Calculated properties

With GGA-PBEsol, we obtain for a substitutional B impurity at the N site (next to 3 Hf and 3 Zr) in HfZrTiN$_{3}$ in P3m1 (1-in-12 replacement) an electronic DOS in a window of about ±0.4 eV centered on the Fermi energy of 0.341 states/eV per atom.